r2SCAN on HSE06 geometries predicts that C on Al's site next to C on O's site in α-Al2O3 [R-3c] (charge 0, spin 1/2, about C1 symmetry, nucleus: O with 1 C at 1.36 Å and 3 Al at 1.93 to 2.23 Å, 2.36 Å from the atom with the most spin) (remark: in a test radical the isotropic part was over 25% off the all-electron value) has an isotropic hyperfine parameter a for ¹⁷O of -16.4 MHz and a uniaxial hyperfine constant b of the oxygen-17 nucleus (A∥ = a + 2b) of -5.23 MHz.

ωB97M-V//ωB97X-D3(BJ) predicts that the gas-phase dissociative electron attachment e⁻ + BCpMe2 → BCpMe⁻ + CH3 (remark: not checked against measurements) has a reaction threshold energy from thermochemistry at 0 K of 2.97 eV.